Relaxed structures from a DFT study of Ti(CH3CH(CH2)O)(CH3CH(CH3)O)3 adsorbed on Si/Ti-terminated Ti5Si3(0001)

They can include metastable forms and reference structures, such as a clean host or a free molecule. Learned potentials proposed many of the starting structures, and made any amorphous part.

A slab (C12H27O4Si36Ti55, net moment 1.7 μB), relaxed in rev-vdW-DF2 with the first 48 atoms held:
134
Lattice="12.894 0 0 -6.447 11.1665 0 0 0 27.5" pbc="T T F"
Si 6.447 0.807 6
Si 2.525 1.458 6
Si 10.369 1.458 6
Ti 0 1.858 6
Ti 4.838 2.793 6
Ti 8.056 2.793 6
Si 0 4.529 6
Si 3.922 5.18 6
Si 8.972 5.18 6
Ti 6.447 5.58 6
Ti -1.609 6.515 6
Ti 1.609 6.515 6
Si 6.447 8.251 6
Si -2.525 8.902 6
Si 2.525 8.902 6
Ti 0 9.303 6
Ti -4.838 10.237 6
Ti 4.838 10.237 6
Ti 4.298 0 7.276
Ti 8.596 0 7.276
Ti -2.149 3.722 7.276
Ti 2.149 3.722 7.276
Ti -4.298 7.444 7.276
Ti 4.298 7.444 7.276
Ti 1.609 0.929 8.552
Ti 11.285 0.929 8.552
Ti 6.447 1.864 8.552
Si 3.922 2.264 8.552
Si 8.972 2.264 8.552
Si 0 2.915 8.552
Ti 4.838 4.651 8.552
Ti 8.056 4.651 8.552
Ti 0 5.586 8.552
Si -2.525 5.987 8.552
Si 2.525 5.987 8.552
Si 6.447 6.637 8.552
Ti -1.609 8.373 8.552
Ti 1.609 8.373 8.552
Ti 6.447 9.308 8.552
Si -3.922 9.709 8.552
Si 3.922 9.709 8.552
Si 0 10.36 8.552
Ti 4.298 0 9.829
Ti 8.596 0 9.829
Ti -2.149 3.722 9.829
Ti 2.149 3.722 9.829
Ti -4.298 7.444 9.829
Ti 4.298 7.444 9.829
Ti 0.01 1.832 11.046
Ti 4.855 2.796 11.033
Ti 6.44 5.464 10.97
Si 6.455 0.786 11.086
Si 2.564 1.479 11.13
Si 10.356 1.478 11.12
Ti 8.043 2.797 11.092
Si -0.004 4.492 11.095
Si 3.882 5.183 11.116
Ti -1.579 6.536 11.074
Ti 1.575 6.543 11.091
Si -2.545 8.931 11.088
Si 2.557 8.944 11.113
Ti 0.005 9.286 11.078
Ti -4.862 10.254 11.051
Ti 4.878 10.257 11.063
Si 9.003 5.179 11.157
Si 6.445 8.191 11.185
Ti 4.351 -0.001 12.524
Ti 2.138 3.749 12.527
Ti -4.206 7.427 12.485
Ti 4.201 7.43 12.511
Ti 8.585 0.078 12.566
Ti 10.735 3.725 12.557
Si 6.428 6.614 13.191
Ti -1.554 8.378 13.442
Ti 1.51 0.819 13.474
Ti 11.389 0.846 13.522
Ti 6.43 1.887 13.47
Si 3.885 2.248 13.538
Ti 0.019 5.558 13.474
Ti 1.617 8.373 13.492
Si 0.008 2.902 13.596
Ti 4.837 4.648 13.648
Si -3.861 9.69 13.565
Si 3.913 9.708 13.574
Si 8.94 2.355 13.706
Si -2.425 6.02 13.67
Si 2.477 5.992 13.697
Ti 6.482 9.254 13.71
Si 0.025 10.343 13.711
Ti 8.127 4.863 13.855
C -6.343 11.124 15.205
H 12.077 0.513 15.545
H 0.922 0.674 15.502
O 5.273 4.675 15.531
Ti 6.098 6.665 15.603
O 6.612 8.651 15.568
H 5.726 1.915 15.747
O 7.839 5.637 15.762
H 2.863 8.477 15.922
H 7.18 2.948 16.122
H 3.467 2.681 16.191
C 6.721 9.936 16.232
H 9.939 4.071 16.27
H -3.304 6.553 16.344
C 6.191 2.623 16.472
H 3.015 6.046 16.601
H -5.133 9.98 16.604
C 5.25 3.805 16.687
C 8.839 5.87 16.79
O 4.809 7.003 16.862
C 2.65 8.122 16.947
C 3.842 3.318 17.007
H 1.571 7.922 17.037
H 4.709 10.074 16.991
H 3.137 4.145 17.141
C 9.517 4.56 17.162
C 3.447 6.851 17.23
H 6.323 2.049 17.403
C 5.736 10.039 17.381
H 5.629 4.413 17.53
H 8.802 3.872 17.639
H 2.915 8.931 17.644
H 7.741 7.513 17.71
H 3.865 2.722 17.933
H -2.554 4.752 17.867
H 5.932 10.966 17.942
C 8.194 6.549 17.99
H 5.821 9.179 18.059
H 7.415 5.908 18.435
C 3.367 6.463 18.704
H 8.952 6.751 18.761
H 3.936 5.545 18.904
H 2.321 6.296 19.003
H 3.782 7.27 19.326

A slab (C12H27O4Si36Ti55, net moment 3 μB), relaxed in rev-vdW-DF2 with the first 48 atoms held:
134
Lattice="12.894 0 0 -6.447 11.1665 0 0 0 27.5" pbc="T T F"
Si 6.447 0.807 6
Si 2.525 1.458 6
Si 10.369 1.458 6
Ti 0 1.858 6
Ti 4.838 2.793 6
Ti 8.056 2.793 6
Si 0 4.529 6
Si 3.922 5.18 6
Si 8.972 5.18 6
Ti 6.447 5.58 6
Ti -1.609 6.515 6
Ti 1.609 6.515 6
Si 6.447 8.251 6
Si -2.525 8.902 6
Si 2.525 8.902 6
Ti 0 9.303 6
Ti -4.838 10.237 6
Ti 4.838 10.237 6
Ti 4.298 0 7.276
Ti 8.596 0 7.276
Ti -2.149 3.722 7.276
Ti 2.149 3.722 7.276
Ti -4.298 7.444 7.276
Ti 4.298 7.444 7.276
Ti 1.609 0.929 8.552
Ti 11.285 0.929 8.552
Ti 6.447 1.864 8.552
Si 3.922 2.264 8.552
Si 8.972 2.264 8.552
Si 0 2.915 8.552
Ti 4.838 4.651 8.552
Ti 8.056 4.651 8.552
Ti 0 5.586 8.552
Si -2.525 5.987 8.552
Si 2.525 5.987 8.552
Si 6.447 6.637 8.552
Ti -1.609 8.373 8.552
Ti 1.609 8.373 8.552
Ti 6.447 9.308 8.552
Si -3.922 9.709 8.552
Si 3.922 9.709 8.552
Si 0 10.36 8.552
Ti 4.298 0 9.829
Ti 8.596 0 9.829
Ti -2.149 3.722 9.829
Ti 2.149 3.722 9.829
Ti -4.298 7.444 9.829
Ti 4.298 7.444 9.829
Ti 1.571 6.536 11.045
Ti -0.002 9.274 11.03
Si 6.451 0.762 11.101
Si 10.345 1.463 11.084
Ti 0.006 1.794 11.06
Ti 4.88 2.817 11.058
Ti 8.036 2.809 11.075
Si 3.886 5.207 11.136
Si 9.005 5.212 11.098
Ti 6.446 5.552 11.08
Ti -1.578 6.538 11.057
Si 6.45 8.22 11.081
Si -2.553 8.923 11.109
Si 2.549 8.919 11.102
Ti -4.864 10.249 11.073
Ti 4.854 10.242 11.069
Si 2.563 1.473 11.165
Si 0 4.482 11.18
Ti 8.631 0.013 12.529
Ti 2.17 3.711 12.519
Ti 10.693 3.698 12.507
Ti -4.315 7.482 12.538
Ti 4.326 7.475 12.525
Ti -2.158 11.163 12.528
Ti 6.46 1.887 13.444
Ti 6.443 9.368 13.434
Ti 11.255 0.888 13.495
Si -0.032 2.859 13.478
Ti 8.036 4.646 13.452
Si 2.546 5.995 13.53
Ti -1.52 8.308 13.488
Ti 1.515 8.313 13.465
Si 0.007 10.389 13.54
Si 3.996 2.298 13.593
Ti 4.829 4.678 13.555
Si -2.554 5.977 13.579
Si 8.926 2.285 13.689
Ti 0.003 5.613 13.69
Si 6.458 6.625 13.671
Si -3.926 9.727 13.658
Si 3.911 9.693 13.672
Ti 1.695 1 13.818
C 0.054 7.567 15.177
H -0.868 8.139 15.496
H 0.867 8.301 15.457
O 0.104 5.136 15.57
H 11.788 0.885 15.656
O 1.783 1.404 15.72
H 4.335 5.621 15.683
Ti 1.036 3.343 15.851
H 10.002 0.99 16.047
H 10.868 3.27 16.094
H 4.999 3.965 16.095
H -2.44 10.989 16.089
C 0.218 6.417 16.223
C 11.023 1.147 16.428
C 4.644 4.933 16.498
H -4.759 9.941 16.475
H 4.304 1.5 16.595
H 1.246 6.475 16.623
O 2.42 4.029 16.777
C 3.777 0.572 16.861
C 11.246 2.587 16.88
H -1.816 6.402 16.942
C 2.277 0.805 16.954
O -0.245 2.817 17.033
H 5.486 5.417 17.013
H 11.2 0.43 17.245
C -4.938 10.695 17.259
H -6.016 10.892 17.324
C 3.463 4.711 17.441
C -0.796 6.478 17.352
H 2.067 1.542 17.748
H 3.068 5.702 17.745
H 4.158 0.215 17.83
H -0.702 7.432 17.894
H 9.451 2.702 18.081
H -0.632 5.65 18.056
C 10.532 2.882 18.192
H -4.601 10.282 18.223
H 4.304 2.972 18.433
H -2.215 3.929 18.488
C 3.862 3.943 18.698
H 10.918 2.232 18.992
H 2.982 3.768 19.333
H 4.602 4.516 19.275

A slab (C12H27O4Si36Ti55, net moment 1.2 μB), relaxed in rev-vdW-DF2 with the first 48 atoms held:
134
Lattice="12.894 0 0 -6.447 11.1665 0 0 0 27.5" pbc="T T F"
Si 6.447 0.807 6
Si 2.525 1.458 6
Si 10.369 1.458 6
Ti 0 1.858 6
Ti 4.838 2.793 6
Ti 8.056 2.793 6
Si 0 4.529 6
Si 3.922 5.18 6
Si 8.972 5.18 6
Ti 6.447 5.58 6
Ti -1.609 6.515 6
Ti 1.609 6.515 6
Si 6.447 8.251 6
Si -2.525 8.902 6
Si 2.525 8.902 6
Ti 0 9.303 6
Ti -4.838 10.237 6
Ti 4.838 10.237 6
Ti 4.298 0 7.276
Ti 8.596 0 7.276
Ti -2.149 3.722 7.276
Ti 2.149 3.722 7.276
Ti -4.298 7.444 7.276
Ti 4.298 7.444 7.276
Ti 1.609 0.929 8.552
Ti 11.285 0.929 8.552
Ti 6.447 1.864 8.552
Si 3.922 2.264 8.552
Si 8.972 2.264 8.552
Si 0 2.915 8.552
Ti 4.838 4.651 8.552
Ti 8.056 4.651 8.552
Ti 0 5.586 8.552
Si -2.525 5.987 8.552
Si 2.525 5.987 8.552
Si 6.447 6.637 8.552
Ti -1.609 8.373 8.552
Ti 1.609 8.373 8.552
Ti 6.447 9.308 8.552
Si -3.922 9.709 8.552
Si 3.922 9.709 8.552
Si 0 10.36 8.552
Ti 4.298 0 9.829
Ti 8.596 0 9.829
Ti -2.149 3.722 9.829
Ti 2.149 3.722 9.829
Ti -4.298 7.444 9.829
Ti 4.298 7.444 9.829
Ti 8.02 2.798 11.032
Ti 6.449 5.518 10.994
Ti 4.901 10.267 11.027
Si 6.437 0.755 11.116
Si 2.559 1.477 11.111
Si 10.329 1.491 11.115
Ti 0 1.852 11.068
Ti 4.87 2.791 11.057
Si 0.004 4.511 11.076
Si 3.899 5.179 11.132
Si 8.998 5.184 11.089
Ti -1.594 6.523 11.082
Ti 1.588 6.547 11.1
Si -2.546 8.915 11.071
Ti 0.002 9.256 11.075
Ti -4.867 10.258 11.094
Si 6.459 8.188 11.227
Si 2.57 8.934 11.178
Ti 8.566 0.003 12.511
Ti 2.128 3.735 12.535
Ti -2.12 3.768 12.533
Ti -4.202 7.443 12.524
Ti 4.271 7.411 12.472
Ti -2.183 11.106 12.559
Ti 11.386 0.894 13.422
Ti -0.025 5.63 13.436
Si 6.505 6.609 13.36
Si 3.968 9.753 13.448
Ti 1.552 0.911 13.457
Ti 6.453 1.939 13.483
Si 9.039 2.233 13.526
Ti 8.001 4.571 13.46
Ti -1.598 8.35 13.459
Si 3.904 2.247 13.587
Ti 4.928 4.633 13.621
Si 2.468 5.99 13.629
Si 0.002 2.903 13.697
Si -2.515 5.982 13.738
Si -4.039 9.711 13.718
Si -0.008 10.338 13.652
Ti 1.739 8.435 13.816
Ti 6.329 9.09 13.922
C 6.599 3.624 15.16
H 7.6 4.082 15.441
O 4.99 5.383 15.449
H 6.721 2.567 15.531
Ti 4.032 7.17 15.488
O 2.438 8.57 15.634
O 5.611 8.387 15.757
H 8.399 0.114 15.928
C 5.581 4.27 16.145
H 4.779 3.534 16.341
H 2.349 4.202 16.291
H 7.888 7.172 16.335
H 3.627 10.853 16.337
H -4.61 8.898 16.462
H 0.059 9.73 16.486
C 2.583 10.777 16.675
C 2.159 9.324 16.843
C 7.734 8.075 16.944
H 1.297 6.33 17.074
O 3.335 6.56 17.077
C 6.257 8.42 17.07
H 6.454 10.574 17.054
C 0.689 9.219 17.23
H 7.024 5.41 17.289
H 0.361 8.173 17.299
C 2.232 4.42 17.364
C 6.195 4.71 17.463
H 8.932 0.137 17.638
C 2.181 5.926 17.609
H 2.773 8.846 17.626
H 1.296 3.95 17.703
H 5.75 7.65 17.679
C 6.044 9.785 17.706
H 3.067 3.964 17.919
H 8.164 7.908 17.944
H 4.979 9.987 17.877
H 6.591 3.83 17.994
H 5.438 5.196 18.095
H 0.531 9.699 18.208
H 6.564 9.831 18.675
C 2.071 6.257 19.094
H 2.017 7.343 19.256
H 1.169 5.797 19.524
H 2.95 5.869 19.632

A slab (C12H27O4Si36Ti55, net moment 2.2 μB), relaxed in rev-vdW-DF2 with the first 48 atoms held:
134
Lattice="12.894 0 0 -6.447 11.1665 0 0 0 27.5" pbc="T T F"
Si 6.447 0.807 6
Si 2.525 1.458 6
Si 10.369 1.458 6
Ti 0 1.858 6
Ti 4.838 2.793 6
Ti 8.056 2.793 6
Si 0 4.529 6
Si 3.922 5.18 6
Si 8.972 5.18 6
Ti 6.447 5.58 6
Ti -1.609 6.515 6
Ti 1.609 6.515 6
Si 6.447 8.251 6
Si -2.525 8.902 6
Si 2.525 8.902 6
Ti 0 9.303 6
Ti -4.838 10.237 6
Ti 4.838 10.237 6
Ti 4.298 0 7.276
Ti 8.596 0 7.276
Ti -2.149 3.722 7.276
Ti 2.149 3.722 7.276
Ti -4.298 7.444 7.276
Ti 4.298 7.444 7.276
Ti 1.609 0.929 8.552
Ti 11.285 0.929 8.552
Ti 6.447 1.864 8.552
Si 3.922 2.264 8.552
Si 8.972 2.264 8.552
Si 0 2.915 8.552
Ti 4.838 4.651 8.552
Ti 8.056 4.651 8.552
Ti 0 5.586 8.552
Si -2.525 5.987 8.552
Si 2.525 5.987 8.552
Si 6.447 6.637 8.552
Ti -1.609 8.373 8.552
Ti 1.609 8.373 8.552
Ti 6.447 9.308 8.552
Si -3.922 9.709 8.552
Si 3.922 9.709 8.552
Si 0 10.36 8.552
Ti 4.298 0 9.829
Ti 8.596 0 9.829
Ti -2.149 3.722 9.829
Ti 2.149 3.722 9.829
Ti -4.298 7.444 9.829
Ti 4.298 7.444 9.829
Ti -0.006 1.837 11.031
Ti 1.58 6.519 11.044
Ti -4.931 10.296 10.981
Si 6.466 0.759 11.106
Si 2.546 1.487 11.113
Si 10.346 1.461 11.09
Ti 4.877 2.81 11.092
Ti 8.04 2.798 11.074
Si 0 4.482 11.128
Si 3.891 5.205 11.097
Si 9.008 5.184 11.087
Ti 6.45 5.54 11.067
Ti -1.58 6.532 11.051
Si 2.543 8.903 11.118
Ti -0.006 9.261 11.07
Ti 4.845 10.245 11.098
Si 6.429 8.221 11.155
Si -2.579 8.937 11.187
Ti 4.33 0.09 12.514
Ti 2.184 3.716 12.523
Ti 10.721 3.682 12.521
Ti 8.537 7.377 12.481
Ti 4.299 7.463 12.559
Ti 2.219 11.133 12.568
Si -3.942 9.736 13.223
Ti 8.034 4.602 13.44
Ti 11.316 0.939 13.474
Ti 6.448 1.872 13.47
Si 0.011 2.957 13.523
Ti 4.798 4.649 13.476
Ti -0.043 5.73 13.464
Ti 1.48 8.328 13.525
Si -2.57 5.95 13.557
Si 2.508 5.989 13.591
Si 6.423 6.531 13.648
Si 0.001 10.382 13.596
Ti 1.621 0.931 13.651
Si 3.957 2.303 13.708
Si 8.949 2.253 13.704
Ti -1.679 8.384 13.707
Si 4.012 9.7 13.729
Ti 6.572 9.135 13.838
C -0.111 7.37 15.194
O 1.418 0.513 15.538
H 0.128 6.308 15.49
H 0.806 7.919 15.556
O -2.271 8.581 15.572
H 11.762 1.707 15.722
Ti -3.835 9.925 15.689
O 7.322 8.975 15.764
H 0.807 3.161 16.109
H 5.37 11.103 16.144
H 8.46 6.639 16.249
C -1.264 7.751 16.203
H 6.086 7.442 16.346
C 12.098 0.951 16.466
H -1.78 6.806 16.455
H 5.529 0.687 16.598
C 0.711 1.069 16.676
C 6.899 8.038 16.799
H 4.294 1.929 16.896
C 1.137 2.508 16.931
H 2.229 2.591 17.008
C 8.054 7.114 17.156
H -0.235 9.358 17.218
O -3.178 10.605 17.26
C 4.938 1.182 17.385
H 11.552 1.179 17.396
H 1.001 0.446 17.538
C -0.727 8.403 17.461
H -4.035 7.674 17.661
H 5.513 9.438 17.715
H 7.707 6.323 17.838
H 0.686 2.87 17.869
H 0.014 7.736 17.928
C 6.361 8.801 18
C 4.111 0.154 18.149
H 5.628 1.705 18.064
H -1.539 8.585 18.178
H 7.15 9.429 18.444
H -1.638 10.59 18.6
H 6.016 8.091 18.766
H 2.632 1.557 18.934
C 3.297 0.76 19.29
H -3.757 11.152 19.781
H 3.975 1.191 20.042
